First-principles data

Task: estimate the B2GP-PLYP-D3(BJ)//ωB97X-D3(BJ) result for the MoCl(CO)₄⁻ + CO channel of dissociative attachment to MoCl(CO)₅ in the gas phase (remark: not checked against measurements).
Answer: thermodynamic energy threshold E_thr at 0 K -2.54 eV

Q: What does r2SCAN-D4//ωB97X-D3(BJ) give for the gas-phase dissociative electron attachment e⁻ + Ir(MeCp)(CO)2 → Ir(CO)2 + MeCp⁻ (remark: not checked against measurements)?
A: The thermodynamic energy threshold E_thr at 0 K is 2.53 eV.

Task: estimate the PBE0-D3(BJ)//ωB97X-D3(BJ) result for the gas-phase dissociative electron attachment e⁻ + FeCpH(CO)2 → FeCp(CO)2⁻ + H (remark: not checked against measurements; the double hybrid and the other functionals disagree).
Answer: thermodynamic energy threshold E_thr at 0 K 1.35 eV

Task: estimate the CCSD(T)//ωB97X-D3(BJ) result for the gas-phase reaction e + HfCl₃ → HfCl₂ + Cl⁺ + 2e (remark: not checked against measurements; spin-contaminated).
Answer: thermodynamic energy threshold E_thr at 0 K 18.00 eV

Q: What does PBE0-D3(BJ)//ωB97X-D3(BJ) give for the gas-phase dissociative ionization e⁻ + Ge(OEt) → Ge + OEt⁺ (rearranged) + 2 e⁻ (remark: not checked against measurements; an atom's spin-orbit lowering may be too small)?
A: The thermodynamic energy threshold E_thr at 0 K is 9.94 eV.

Task: estimate the ωB97M-V//ωB97X-D3(BJ) result for the gas-phase dissociative electron attachment e⁻ + CuCp → Cu + Cp⁻ (remark: not checked against measurements).
Answer: thermodynamic energy threshold E_thr at 0 K 0.60 eV

Q: What does B2GP-PLYP-D3(BJ)//ωB97X-D3(BJ) give for the dipolar dissociation (DD) channel e⁻ + SbHBr → H⁻ + [SbBr]⁺ + e⁻ (gas phase) (remark: not checked against measurements)?
A: The thermodynamic energy threshold E_thr at 0 K is 10.08 eV.

Task: estimate the PBE0-D3(BJ)//ωB97X-D3(BJ) result for the gas-phase dissociative electron attachment e⁻ + ZnMeCl → ZnCl⁻ + CH3 (remark: not checked against measurements).
Answer: thermodynamic energy threshold E_thr at 0 K 1.04 eV

Task: estimate the ωB97M-V//ωB97X-D3(BJ) result for the gas-phase dissociative ionization e⁻ + CuMe → Cu⁺ + CH3 + 2 e⁻ (remark: not checked against measurements).
Answer: thermodynamic energy threshold E_thr at 0 K 10.14 eV

Q: What does CCSD(T)//ωB97X-D3(BJ) give for electron-attachment-induced dissociation of gaseous NiCl into Cl⁻ and a neutral nickel atom (remark: not checked against measurements)?
A: The thermodynamic energy threshold E_thr at 0 K is 0.27 eV.

Q: What does B2GP-PLYP-D3(BJ)//ωB97X-D3(BJ) give for the SeCl⁻ + NCO channel of dissociative attachment to SeCl(NCO) in the gas phase (remark: not checked against measurements)?
A: The thermodynamic energy threshold E_thr at 0 K is 0.17 eV.

Task: estimate the r2SCAN-D4//ωB97X-D3(BJ) result for the gas-phase dissociative electron attachment e⁻ + Ir(CO)(PMe3) → Ir(CO)⁻ + PMe3 (remark: not checked against measurements; includes a large, rough spin-orbit shift).
Answer: thermodynamic energy threshold E_thr at 0 K 1.14 eV

Q: What does r2SCAN-D4//ωB97X-D3(BJ) give for the gas-phase dissociative ionization e⁻ + Mg(OMe)2 → Mg(OMe)⁺ + OCH3 + 2 e⁻ (remark: not checked against measurements)?
A: The thermodynamic energy threshold E_thr at 0 K is 11.20 eV.

Task: estimate the CCSD(T)//ωB97X-D3(BJ) result for the gas-phase ion-pair formation e⁻ + nPrOH → CH2CH2OH⁺ (rearranged) + CH3⁻ + e⁻ (parent molecule: 1-propanol) (remark: not checked against measurements).
Answer: thermodynamic energy threshold E_thr at 0 K 10.15 eV

Q: What does r2SCAN-D4//ωB97X-D3(BJ) give for the gas-phase dissociative ionization e⁻ + RuBr2(CO)4 → RuBr2(CO)3⁺ + CO + 2 e⁻ (remark: not checked against measurements)?
A: The thermodynamic energy threshold E_thr at 0 K is 10.14 eV.

Task: estimate the ωB97M-V//ωB97X-D3(BJ) result for the gas-phase dissociative electron attachment e⁻ + ScCl3(NHMe2) → ScCl2(NHMe2) + Cl⁻ (remark: not checked against measurements).
Answer: thermodynamic energy threshold E_thr at 0 K 1.74 eV